Formula; Symmetry; Method; Bulk modulus [GPa]; measured
Ag; -; DFT-PBEsol; 119; bulk modulus = 103.6 GPa (single crystal, from (C11+2C12)/3, ultrasonic)
Al3PBiSb; P3m1, no. 156; SCAN; 60; -
Mo3Cr3Ga2; R32, no. 155; PET-OMat-S (machine-learned potential); 216; -
Fe; Fm-3m, no. 225; DFT-PBE; 294; Fe (Im-3m): bulk modulus = 170 GPa (293 K)
ZrCrMnOs; I-4m2, no. 119; PET-OMat-S (machine-learned potential); 173; -
LaGa2N3; P-3m1, no. 164; PET-OMAD-S (machine-learned potential); 174; -
L12 PdPt3; -; EAM (force field); 284; -
Cd2Zn2S3Se; P3m1; PET-OMAD-S (machine-learned potential); 64; -
InN; -; PET-OMAD-S+D3(BJ) (machine-learned potential); 138; bulk modulus = 140 GPa (wurtzite, 300 K, adiabatic, derived from measured elastic constants)
NaCl-type CuO; -; DFT-PBE; 178; -
ZnHgSeTe; R3m, no. 160; PET-OMat-S (machine-learned potential); 41; -
Al2NP; Pmc2_1, no. 26; PBE+D4; 127; -
Fe2Pt2Pd3; I4/mmm, no. 139; MACE-MPA-0 (machine-learned potential); 174; -
Mn3ZnO4; R-3m, no. 166; MACE-MPA-0 (machine-learned potential); 173; -
PtPdAu6; P4/mmm, no. 123; EAM (force field); 175; -
BeCdSeTe; P3m1, no. 156; PET-MAD-S 1.6 (machine-learned potential); 51; -
zinc-blende SiGe; -; DFT-PBE; 74; -
Hg2SSe; P3m1, no. 156; DFT-PBE; 46; -
PbSrRu2O6; Imm2, no. 44; SevenNet-0 (machine-learned potential); 150; -
HfSi3C2Ge2; Cmm2; PET-MAD-S 1.6 (machine-learned potential); 115; -
TaTiW2; Pmmm; DFT-PBEsol; 243; -
LiBSiS4; I-4, no. 82; SevenNet-l3i5 (machine-learned potential); 43; -
Mn2RuPtAs2; Pmn2_1, no. 31; MACE-MPA-0 (machine-learned potential); 129; -
Cd2ZnS2Se; P3m1, no. 156; PET-OMat-S (machine-learned potential); 52; -